DFT results

With r2SCAN+rVV10, we obtain for Mg₂Ga₂SeS₄ [P3̄m1] a √⟨u_c²⟩ of S at 298 K of 0.098 angstrom and a root mean square atomic displacement (S, ⊥ c, 298 K) of 0.097 angstrom. Calculations on SrNi₂F₆ [P3̄1m] (300 K) with r2SCAN+U yield a median MFP of heat-carrying phonons of 21 nm, a median speed of heat-carrying phonons of 2.5 km s⁻¹ and a median heat-carrier lifetime of 7.0 ps. Calculations on holes in Ca4(CN2)N2 [Pnma] with r2SCAN + SOC yield a S (900 K, doping 1e+18 cm⁻³) of 802 uV/K, a S (900 K, doping 1e+19 cm⁻³) of 604 uV/K, a S (900 K, doping 1e+20 cm⁻³) of 406 uV/K and a S (900 K, doping 1e+21 cm⁻³) of 208 uV/K. Calculations on monoclinic Ga₂S₃ with r2SCAN meta-GGA yield a stiffness matrix element C46 of -2.1 GPa. With r2SCAN+U, we obtain for Magnéli phase V₇O₁₃ (remark: has imaginary modes; may be too low, without LO-TO splitting) a max. phonon frequency of 773 1/cm. With HSE06 + SOC, we obtain for electrons in the conduction band of Ta₂Mo₂O₁₁ [R3̄m] a maximum power factor per unit relaxation time (PF/τ) at 300 K of 3.9 ×10¹⁰ W/(m K² s), a maximum power factor per unit relaxation time (PF/τ) at 600 K of 13 ×10¹⁰ W/(m K² s) and a maximum power factor per unit relaxation time (PF/τ) at 900 K of 25 ×10¹⁰ W/(m K² s). Calculations on the Ge 3d core level of Mo₅Ge₃ [I4/mcm] (reference: germanium, in space group 227) with r2SCAN meta-GGA yield a binding energy EB (EF = 0) of 29.07 eV, a chemical shift of the core level of -0.29 eV, a ΔBE (initial-state contribution) of -0.02 eV and a relaxation contribution to the binding energy shift of -0.27 eV. With r2SCAN meta-GGA, we obtain for La2Ru5Ga9 [I4/mmm] a resistivity ρa at T = 300 K of 46 μΩ·cm and an electrical resistivity along the c axis at 300 K of 54 μΩ·cm. Calculations on electrons in the conduction band of Ca₃GaAs₃ [Pnma] with r2SCAN + SOC (remark: The undoped crystal's own electrons and holes change the coefficient by 10 μV/K or more up to 10¹⁸ per cm³ at 900 K, and the second set's often at heavier doping and lower temperature too. Those values hang on the gap, and on giving electrons and holes the same relaxation time. r2SCAN usually makes a gap too narrow. HSE06 gives these bands a gap of 0.95 eV) yield a S (600 K, doping 1e+18 cm⁻³) of -551 uV/K, a S (600 K, doping 1e+19 cm⁻³) of -356 uV/K, a S (600 K, doping 1e+20 cm⁻³) of -166 uV/K and a S (600 K, doping 1e+21 cm⁻³) of -35 uV/K. With r2SCAN+rVV10 and r2SCAN, we obtain for Al2Si2O5(OH)4 [P1] an electron polaron coupling constant α of 2.05, an e⁻ polaron binding energy of 188 meV, a polaronic electron mass of 0.72 mₑ and an average longitudinal optical (LO) phonon energy of 89 meV. Calculations on holes in AgTaF6 [R-3] with r2SCAN + SOC (remark: The holes are so heavy that they may hop rather than move in bands, which the calculation assumes) yield a S (900 K, doping 1e+18 cm⁻³) of 889 uV/K, a S (900 K, doping 1e+19 cm⁻³) of 690 uV/K, a S (900 K, doping 1e+20 cm⁻³) of 492 uV/K and a S (900 K, doping 1e+21 cm⁻³) of 291 uV/K. Calculations on M-type GdTaO₄ [C2/c] with r2SCAN meta-GGA yield a Gd root mean square displacement (1D RMSD) at 298 K of 0.063 angstrom, a Ta root mean square displacement (1D RMSD) at 298 K of 0.058 angstrom and an O root mean square displacement (1D RMSD) at 298 K of 0.078 angstrom.